First-principles data

Task: estimate the DD-PBE0 on HSE06 geometries result for the F-Y pair (F(O)–Y(Al)) in sapphire (Al₂O₃) (charge 0, spin 1/2, about C1 symmetry, nucleus: Al with 6 O at 1.77 to 2.00 Å, 3.6 Å from the atom with the most spin) (remark: this charge is never the stable one; the isotropic part lacks core polarization).
Answer: isotropic hyperfine parameter a for ²⁷Al 28.6 MHz and ²⁷Al dipolar hyperfine coupling b (A∥ = a_iso + 2b) 1.42 MHz

Task: estimate the DD-PBE0 on HSE06 geometries result for the Sc-Zr pair (Sc(Al)–Zr(Al)) in wurtzite AlN (charge -1, spin 1, about Cs symmetry, nucleus: Al with 4 N at 1.84 to 1.90 Å, 3.19 Å from the atom with the most spin, mean of 2 alike) (remark: the isotropic part lacks core polarization).
Answer: isotropic hyperfine parameter a for ²⁷Al 3.12 MHz and ²⁷Al dipolar hyperfine coupling b (A∥ = a_iso + 2b) 0.41 MHz